Computed values

Q: What does r2SCAN meta-GGA give for a neutral Ag-on-Y antisite defect (site 2 of 3) in CaY3Ag4 (P4/mmm) (32-atom cell, from the pure elements)?
A: The E_f is 1.04 eV.

Task: estimate the PET-MAD-S 1.6 (machine-learned potential) result for a neutral In-on-Sb antisite defect (site 1 of 2) in ordered InP0.5Sb0.5 (P1) (32-atom cell, from the pure elements).
Answer: E_f 1.46 eV

Q: What does r2SCAN meta-GGA give for a neutral Si monovacancy (site 4 of 5) in Sn3Ge4Si5 (Pm) (24-atom cell, from the pure elements)?
A: The E_f is 1.89 eV.

Q: What does PET-OMat-S (machine-learned potential) give for a neutral Ge monovacancy (site 3 of 3) in Ba2Pt3PdGe4 (P-4m2) (30-atom cell, from the pure elements)?
A: The E_f is 1.16 eV.

Q: What does PBEsol+D3 give for a neutral Ga-on-In antisite defect in InGa2Al5N8 (P3m1) (64-atom cell, from the pure elements) (remark: doubtful: it includes the strain energy of another functional's geometry)?
A: The E_f is -1.95 eV.

Q: What does DFT (PBEsol) give for a neutral Ni-on-Pt antisite defect (next to 2 Fe, 6 Ni and 4 Pt) in FePt3Ni2 (Cmmm) (36-atom cell, from the pure elements)?
A: The E_f is 0.30 eV.

Q: What does DFT-LDA give for a neutral Ti monovacancy in lanthanum dititanate (C2/m) (33-atom cell, from the pure elements) (remark: doubtful: it includes the strain energy of another functional's geometry)?
A: The E_f is 13.41 eV.

Q: What does r2SCAN meta-GGA give for a neutral Cr monovacancy in CeCr4Mn3O12 (Im-3) (40-atom cell, from the pure elements) (remark: not the ground state; doubtful: it includes the strain energy of another functional's geometry)?
A: The E_f is 5.00 eV.

Task: estimate the DFT-LDA result for a neutral In monovacancy (site 1 of 2) in CaIn6Sn (P4/mmm) (32-atom cell, from the pure elements) (remark: doubtful: it includes the strain energy of another functional's geometry).
Answer: E_f 0.86 eV

Q: What does HSE06 hybrid DFT give for a neutral In-on-Ag antisite defect in SrAgIn2 (Cmcm) (32-atom cell, from the pure elements) (remark: doubtful: it includes the strain energy of another functional's geometry)?
A: The E_f is 0.05 eV.

Task: estimate the HSE06 hybrid DFT result for a neutral Zr-on-La antisite defect in LaZrGe (P4/nmm) (24-atom cell, from the pure elements) (remark: doubtful: it includes the strain energy of another functional's geometry).
Answer: E_f 0.59 eV

Task: estimate the PET-OMAD-S (machine-learned potential) result for a neutral Ca vacancy (2-fold site) in Ca4Ir (Pm-3m) (40-atom cell, Ca-rich).
Answer: E_f -0.27 eV

Q: What does r²SCAN+D3(BJ)-ATM give for a neutral F monovacancy in a sheet of ZrP2O6F2 (33-atom cell, from the pure elements)?
A: The E_f is 5.42 eV.

Task: estimate the r²SCAN+D3(BJ) result for a neutral Zr-on-At antisite defect in ZrVAt6 (P-31m) (24-atom cell, from the pure elements).
Answer: E_f 4.01 eV

Task: estimate the r²SCAN+SOC result for a neutral Zn monovacancy in CdZn2SeTe2 (I-4m2) (30-atom cell, from the pure elements) (remark: doubtful: it includes the strain energy of another functional's geometry).
Answer: E_f 2.62 eV

Q: What does HSE06 hybrid DFT give for a neutral Al monovacancy (site 8 of 9) in Pt5NiAl9 (P3m1) (45-atom cell, from the pure elements) (remark: doubtful: it includes the strain energy of another functional's geometry)?
A: The E_f is 3.16 eV.

Task: estimate the r²SCAN+SOC result for a neutral As vacancy (site 2 of 2) in La8As4PSe3 (R-3m) (32-atom cell, from the pure elements) (remark: doubtful: it includes the strain energy of another functional's geometry).
Answer: E_f 4.56 eV

Task: estimate the rVV10 result for a neutral S monovacancy (site 7 of 9) in Ta2W3S9Se (R3m) (45-atom cell, from the pure elements).
Answer: E_f 3.00 eV

Q: What does HSE06 hybrid DFT give for a neutral Al-on-In antisite defect in InAlNSb (P3m1) (36-atom cell, from the pure elements) (remark: doubtful: it includes the strain energy of another functional's geometry)?
A: The E_f is -0.80 eV.

Q: What does HSE06 hybrid DFT give for a neutral N interstitial defect in Ti5NbIr6 (Immm) (24-atom cell, from the pure elements) (remark: doubtful: it includes the strain energy of another functional's geometry)?
A: The E_f is -1.43 eV.

Task: estimate the r2SCAN meta-GGA result for a neutral S monovacancy (site 3 of 4) in Ti2Sn2S5Se3 (Cm) (24-atom cell, from the pure elements).
Answer: E_f 1.12 eV

Q: What does r²SCAN+D3(BJ)-ATM give for a neutral O interstitial defect in V2W (I4/mmm) (27-atom cell, V-rich)?
A: The E_f is -3.01 eV.

Task: estimate the PET-OMat-S+D3(BJ) (machine-learned potential) result for a neutral H vacancy in CaH2O2 (P-3m1) (70-atom cell, from the pure elements).
Answer: E_f 2.01 eV

Q: What does DFT-LDA give for a neutral F interstitial in MgNi2O4 (C2/m) (28-atom cell, from the pure elements) (remark: doubtful: it includes the strain energy of another functional's geometry)?
A: The E_f is -2.42 eV.